DFT results

Within r2SCAN ΔSCF on r2SCAN+rVV10 geometries, a Cl atom (bonded to Hf of the surface; accepting an H bond from O) of reacted ZrCl4 (split into Cl3Zr (on Hf and O) and Cl (on Hf)) on surface-hydroxylated m-HfO2(-111) (2.3 OH_t and 2.3 OH_br per nm²) (adsorbed at an areal density of 0.76/nm²) (remark: its lab check passed, but had no case like this; other products may be lower) is found to have a Cl 2p3/2 core-electron binding energy (CEBE) from the adsorbate-free substrate's vacuum level on a scale anchored to one measured line of 202.59 eV.

Nb2 Se3 (space group P2_1/m, no. 11) (after r2SCAN structural relaxation, unit cell with b < a < c) was studied in LAK, where its product of bulk resistivity and electron mean free path ρ0λ (constant λ, conductivity averaged over directions) equals 47.5 ×10⁻¹⁶ Ω m².

the PtSi(011) surface reaction SiIOC(CH3)(CHC(CH3)(O)) → SiOC(CH3)(CHC(CH3)(O)) + I (all species adsorbed, Si termination, axes b < a < c) was studied in rev-vdW-DF2 (remark: not checked against measurements), where its reaction energy relative to isolated adsorbed species, without coadsorbate interactions equals -0.04 eV.

Within LAK on r2SCAN geometries, an O atom (neighbours Ga at 1.94 Å (which has 3 O), Zn at 1.94 Å (5 O), In at 2.18 Å (6 O), In at 2.20 Å (6 O); 3.75 Å from the defect) at an O vacancy holding one H (charge -1; as H on metal; the missing O was bonded to 1 In, 2 Ga and 1 Zn; nearest metals Ga at 2.0 Å, Zn at 2.0 Å, Ga at 2.2 Å, In at 2.4 Å and Zn at 3.3 Å) in InGaZnO4 (amorphous) (remark: such values missed their lab check; a learned potential made the glass; it may ionize in a larger cell; metals trap two of the electrons, and in HSE06 such forms are almost never as stable as charge +1) is found to have a ¹⁷O quadrupole coupling C_Q (eQV_zz/h) of -2.28 MHz and an EFG asymmetry parameter η of 0.58.

Within RPBE//rev-vdW-DF2, the surface reaction MoBr2_ads → MoBr_ads + Br_ads on Mo(110) with 23.2 × 10¹⁴ cm⁻² of preadsorbed B (lateral cell area: 1.12 nm²) (remark: this method puts whole depositions too far uphill) is found to have a reaction energy relative to isolated adsorbed species, without coadsorbate interactions of -0.50 eV.

Within PBE0-D3(BJ), the gas-phase reaction ZrCpCl3 → ZrCl3 + Cp (remark: not checked against measurements) is found to have a bond dissociation energy at 298 K (as an enthalpy) of 408.2 kJ mol⁻¹ and a reaction entropy at a temperature of 298 K and a pressure of 1 bar of 214 J/(mol K).

Within CCSD(T)//ωB97X-D3(BJ), the gas-phase dissociative electron attachment e⁻ + CH3 → CH2 + H⁻ (remark: not checked against measurements) is found to have a thermodynamic threshold energy at 0 K of 3.98 eV.

Substitutional Cd on the W site (CdW) in 2H-WSe2 (dopant-favourable growth limit, (Δμ_Cd, Δμ_W) = (-1.45, -1.83) eV with respect to the elements) was studied in r2SCAN+rVV10 with HSE06 band edges (remark: an unsure finite-size correction; not checked against measurements), where its E_f(q = -4, EF = E_VBM) equals 9.27 eV.

Within DFT-HSE06, tetragonal (P42/nmc) Hf0.5Zr0.5O2 with Al on 12.5% of the cation sites and compensating vacancies on 3.12% of the O sites (stress-free, one quasi-random Hf14Zr14Al4O62 cell) (remark: not checked against measurements; the tetragonal cell is distorted, and is tetragonal only on average) is found to have a shortest cell edge in the pseudocubic setting of 5.036 Å, a length of the middle pseudocubic axis of 5.063 Å and a longest edge of the pseudocubic cell of 5.147 Å.

the reaction CH3CH2OH* → CH2CH2OH* + H* on Ru(0001) precovered with 1.9 (EtCp) per nm² (1.59 nm² cell) was studied in RPBE//rev-vdW-DF2 (remark: any barrier to entering the layer is left out), where its ETS − E(gas-phase reactant) equals 1.96 eV.

Within DFT-r2SCAN, W on Ag's site at the intrinsic stacking fault on (111) in Ag (space group Fm-3m) (remark: not checked against measurements) is found to have an E_seg at the site nearest the fault plane, negative for binding of 0.041 eV and a minimum segregation energy among sites near the fault, negative if attractive of 0.004 eV.

Li1 O3 Ta1 (space group R3c, no. 161) (LiNbO3-type phase, under pure shear stress on (0001) along [2-1-10]) was studied in DFT-r2SCAN (remark: on a k-mesh that may miss the band edges), where its theoretical E_gap (shear strain = 0%) equals 4.34 eV, its theoretical E_gap (shear strain = 1.4%) equals 4.31 eV, its theoretical E_gap (shear strain = 3.5%) equals 4.30 eV, its theoretical E_gap (shear strain = 7%) equals 4.32 eV, its theoretical E_gap (shear strain = 10.5%) equals 4.37 eV and its theoretical E_gap (shear strain = 12.2%) equals 4.38 eV.